Calculated properties

Within r²SCAN+rVV10, the etch step *GaF + *NH + HCl(g) → *GaF-Cl + *NH-H (HCl splitting its H-Cl bond over GaF and NH) on GaN(10-10), with one F on each top Ga and one H on each top N (0.99 nm² cell) is found to have a zero-point correction to the activation barrier (from the adsorbed state) of -0.06 eV, a zero-point correction to the transition-state energy (relative to the separated reactants) of -0.02 eV, a zero-point correction to the adsorption energy before reaction of 0.04 eV and a zero-point correction to the reaction energy (from the separated reactants to the product) of 0.15 eV.
the surface step Si3H8* + Br* → SiH3SiH2SiH2* + HBr* on Si-terminated tetragonal WSi2(112) with 6.4 Br per nm² already adsorbed (1.24 nm² surface supercell) was studied in optB88-vdW//rev-vdW-DF2 (remark: the same calculation in rev-vdW-DF2 missed its lab check on clean surfaces' barriers; the surface itself rearranges; the layer rearranges into a higher form than its reference, and a lower one may exist; the layer has a lower arrangement that the search missed; the barrier may be too high, as the path starts above the reactants' lowest state), where its activation barrier from the separately adsorbed reactants equals 2.35 eV.
Within HSE06 on r²SCAN geometries, a Ga atom (bonded to 5 O; to 4 O without the defect; 2.81 Å from the defect) at an O vacancy (charge +2; the missing O was bonded to 1 In and 2 Ga; nearest metals In at 2.2 Å, Ga at 2.4 Å, Ga at 2.8 Å, Ga at 2.9 Å and Zn at 3.0 Å) in amorphous In-Ga-Zn oxide (In:Ga:Zn = 1:3:2) (remark: such values missed their lab check; a learned potential made the glass; the sign means little, as η is near 1) is found to have a quadrupole coupling C_Q of ⁷¹Ga of 14.5 MHz.
trisilylamine adsorbed on bare monoclinic HfO2(001) (coverage 0.95 per nm², reacted: split into Si3NH8 (on Hf and O) and H (on Hf), 1 Si-H bond opened) was studied in HSE06-D3//r²SCAN+rVV10 (remark: not checked against measurements; the surface is metastable, as it has a lower form; other products may be lower), where its reactive adsorption energy from the gas (negative if exothermic) equals -3.15 eV.